ordered YAs0.5Sb0.5 (P63/mmc) was studied in DFT-r2SCAN, where its formation energy per atom equals -1.58 eV per atom.

Within vdW-DF2, Hf5 Te8 (C2/m) (remark: doubtful: it includes the strain energy of another functional's geometry) is found to have a formation energy per atom of -0.63 eV per atom.